formula	space group	case	theory	remark	result	expt.
amorphous InGaZnO4 (cooled at 270 K/ps)	-	O atom (bonded to 2 In, 1 Ga and 1 Zn; 3.67 Å from the defect) at interstitial H (charge -1; as a hydroxyl; nearest metals Zn at 2.2 Å, Zn at 2.3 Å, In at 2.5 Å, In at 2.6 Å and In at 2.7 Å)	LAK on r2SCAN geometries	such values missed their lab check; a learned potential made the glass; metals trap two of the electrons, and in HSE06 such forms are almost never as stable as charge +1; includes a lasting rearrangement of the glass	¹⁷O C_Q 2.20 MHz	-
Al–Cl bond scission in AlCl* to give Al* and Cl* on Al-terminated Al3Ti(110)	-	-	r2SCAN+rVV10//rev-vdW-DF2	the same calculation in rev-vdW-DF2 missed its lab check	activation energy from the adsorbed reactant 0.83 eV; transition-state energy relative to the gas-phase reactant -1.68 eV	-
adsorbate-free Mo(110) surface	-	ordered monolayer of the phosphonic acid C2H7O3P (R-PO(OH)2 → RPO3H* + ½ H2, R = ethyl)	optB88-vdW on rev-vdW-DF2 geometries	this kind of calculation missed its lab check	surface density that minimises the energy per adsorbed molecule (3.58, 4.09 and 4.77 compared) 4.77 molecules/nm²	-
H2O/Ge(100) adsorption system, bare p(2×2) substrate with buckled dimers	-	intact molecule, surface coverage 0.78 nm^-2	r2SCAN+rVV10	-	shortest adsorbate–surface O–Ge distance 2.21 Å; largest O-H bond length change, adsorbed minus free molecule 0.013 Å	-
amorphous SiO2 with 4.1 OH/nm²	-	reaction C6H4N3* + H* → benzotriazole at a full inhibitor layer of benzotriazole (bound by benzotriazole + OH* → C6H4N3* + H2O; 2.1 per nm²), 1.45 nm² supercell	transition-state theory on ωB97M-V//r2SCAN+rVV10	r2SCAN+rVV10 missed its lab check on layers' densities and losses; one patch of a glass that a learned potential made; the saddle covers only part of the step; the slab has a lower form	log10(r_net / s⁻¹) per site at 150 °C, competing reactions neglected -12.1; log10(r_net / s⁻¹) per site at 250 °C, competing reactions neglected -6.3; log10(r_net / s⁻¹) per site at 350 °C, competing reactions neglected -2.4; log10(r_net / s⁻¹) per site at 450 °C, competing reactions neglected 0.2	-
Zr2Al	I4/mcm	-	RPBE	not checked against measurements	square of the intraband plasma energy along the a axis 10.2 eV²; c-axis Drude plasma energy squared 18.4 eV²	-
Co	P63/mmc	randomly placed interstitial H atoms, 3.1 per 100 lattice sites, begun with parallel moments, atoms at rest, averaged over directions	LDA + Kubo-Greenwood on PBEsol geometries	not checked against measurements; the extrapolation to zero broadening is over 20% unsure; may be somewhat high, as the method gives the perfect crystal a resistivity too; functionals differ widely on it	ρ0↑ (↑ = spin parallel to the starting moments) 5.9 micro-ohm cm; residual resistivity ρ_↓ of the spin channel antiparallel to the initial magnetic moments 6.8 micro-ohm cm	-
gas-phase dissociative ionization e⁻ + GeMe2(NMe2) → GeMe2⁺ + NMe2 + 2 e⁻	-	-	ωB97M-V//ωB97X-D3(BJ)	not checked against measurements	thermochemical onset at 0 K 9.78 eV	-
gas-phase electron-impact dissociative ionization MoO2HCl + e⁻ → Cl⁺ + MoO2H + 2e⁻	-	-	PBE0-D3(BJ)//ωB97X-D3(BJ)	not checked against measurements	thermochemical onset at 0 K 17.43 eV	-
diamond cubic Si	-	nearest-neighbor F_i–As_Si pair, charge +1, spin 1/2, about Cs symmetry, nucleus: Si with 4 Si at 2.32 to 2.35 Å, 2.32 Å from the atom with the most spin, mean of 2 alike	HSE06 hybrid DFT	this charge is never the stable one; probably depends on the cell's size; the isotropic part lacks core polarization	²⁹Si isotropic hyperfine coupling constant -36.4 MHz; ²⁹Si anisotropic hyperfine parameter b (with A∥ = a + 2b) -2.47 MHz	-
GeFCl⁻(g) → GeF(g) + Cl⁻(g)	-	-	ωB97M-V//ωB97X-D3(BJ)	not checked against measurements	energy of dissociation at 0 K 1.73 eV	-
wurtzite AlN	-	-	HSE06 (partly with r2SCAN force constants) + Boltzmann transport (3- and 4-phonon and isotope scattering)	only informally compared with measurements	κL (⊥ c, 300 K) 349 W/m·K; lattice contribution to the thermal conductivity in the c direction at 300 K 322 W/m·K	thermal conductivity = 170 W/(m K) (manufacturer's data)
the gas-phase ion-pair formation e⁻ + MgH(tBu) → Mg(tBu)⁺ + H⁻ + e⁻	-	-	PBE0-D3(BJ)//ωB97X-D3(BJ)	not checked against measurements	thermochemical onset at 0 K 8.33 eV	-
the gas-phase reaction TeEt2 + H2O → TeEt(OH) + C2H6	-	-	transition-state theory on r2SCAN-D4//PBE0-D3(BJ)	not checked against measurements; the barrier from the reactants' complex may be much higher	log10 of the effective first-order rate constant in s⁻¹ for 100 Pa of coreactant at 200 °C -23.5; log10 of the effective first-order rate constant in s⁻¹ for 100 Pa of coreactant at 300 °C -18.9; log10 of the effective first-order rate constant in s⁻¹ for 100 Pa of coreactant at 400 °C -15.7	-
HfO2	Pca21	F on O's site, on the O site with 3 Hf neighbours at a mean 2.10 Å, net spin 1 μB at charge 0 and 0 μB at charge -1, in a metastable form at charge 0	r2SCAN meta-GGA	one charge is never the lowest (negative U); such values missed their lab check	energy released on relaxing charge state 0 from the equilibrium geometry of charge state -1 to its own 1.27 eV; dimensionless Huang–Rhys coupling constant S for the defect relaxing in charge state 0 from its charge -1 geometry 57; effective mode energy in charge state 0, one-dimensional 0/-1 configuration coordinate 18 meV; effective mode energy in charge state -1, one-dimensional 0/-1 configuration coordinate 20 meV; emission linewidth at 0 K for hole capture by the -1 charge state 0.47 eV	-
CH2CH2CHC adsorbed on Rh(211)	-	-	optB88-vdW//rev-vdW-DF2	the same calculation in rev-vdW-DF2 missed its lab check	ΔEf [CH4(g)/H2(g) reference] 3.00 eV	-
MoI4* + H* -> MoI3* + HI* step on the Si-terminated Mo5Si3(110) slab	-	-	RPBE//rev-vdW-DF2	this method puts whole depositions too far uphill	reaction energy E_rxn, non-interacting separate adsorbates -0.17 eV	-
bare Al(111)	-	surface Al atom (bonded to 7 Al, and to O of the adsorbate; 0.3 Å above the adsorbate-free surface's top heavy atom) beside intact adsorbed MoO2Cl2, coverage 0.91 per nm²	r2SCAN ΔSCF on r2SCAN+rVV10 geometries	its lab check passed, but had no case like this; partly dissociated, with a bond stretched by over 18%; at best metastable, as a reacted form is lower	Al 2p3/2 XPS peak position on a Fermi-referenced binding-energy scale calibrated with one measured line 72.75 eV; XPS chemical shift of Al 2p3/2 from the substrate component 0.10 eV; Al 2p3/2 core-level shift excluding final-state screening, relative to the same line of the substrate -0.08 eV; final-state (screening) contribution to the Al 2p3/2 binding energy shift from the substrate line 0.18 eV	-
Cu atom dissolved interstitially in amorphous Ta3N5	-	charge state +2, EF at midgap, averaged over the lowest-energy site of each cell	r2SCAN meta-GGA	not checked against measurements; a learned potential made the glass	heat of solution relative to bulk Cu -0.11 eV; solution energy relative to a free Cu atom -4.00 eV	-
self-trapped holes (a peroxide at charge +2) in amorphous In-Ga-Zn oxide (In:Ga:Zn = 1:3:6)	-	mean over sites at the top of the valence band	HSE06 (relaxed in HSE06)	a learned potential made the glass; not checked against measurements, and a related check on crystals missed	charge-state transition level (+2/0) under the CBM 2.00 eV; charge-state transition level (+2/+1) under the CBM 1.75 eV; charge-state transition level (+1/0) under the CBM 2.24 eV; charge-state transition level (+2/0) referenced to the VBM 0.67 eV; charge-state transition level (+2/+1) referenced to the VBM 0.91 eV; charge-state transition level (+1/0) referenced to the VBM 0.42 eV	-
(111)-oriented SrTiO3/LaAlO3 perovskite superlattice	-	2 and 2 cation planes in turn, stress-free, space group R3, pseudocubic axes a ≤ b ≤ c, single domain at 0 K and fixed strain	r2SCAN+rVV10 with PBEsol's Born charges and ε∞	this method missed its lab check; functionals give different space groups; the cell is polar, so this may be a frozen ferroelectric's response; omits the quantum motion that keeps real SrTiO3 non-polar	effective dielectric permittivity across the layers for a field swing of ±1 MV/cm 42.0; polarization induced by 1 MV/cm (normal to the layers, in the stiffer sense) 3.55 μC/cm²; energy density stored at 1 MV/cm (normal to the layers, in the stiffer sense) 1.76 J/cm³; polarization induced by 1 MV/cm (normal to the layers, in the softer sense) 3.70 μC/cm²; energy density stored at 1 MV/cm (normal to the layers, in the softer sense) 1.87 J/cm³	-
gaseous Li(OH)	-	name: hydroxolithium	B2GP-PLYP-D3(BJ)//ωB97X-D3(BJ)	not checked against measurements	vertical ionization potential 9.21 eV; adiabatic ionisation potential (AIP) 8.77 eV; EA_v 0.17 eV	-
dissociative electron attachment to gas-phase BBr yielding Br⁻ and B	-	-	CCSD(T)//ωB97X-D3(BJ)	not checked against measurements	thermochemical onset at 0 K 1.06 eV	-
the Σ25 (430)[001] symmetric tilt grain boundary in rock-salt TiN	-	-	PBEsol + Landauer transport	the same calculation in r2SCAN missed its lab check on pure metals' clean boundaries	specific resistance (resistance × area) 0.744 fΩ m²; mean electron reflection probability 48.2 %; Landauer conductance per unit cross-sectional area 0.6479 ×10¹⁵ S/m²	-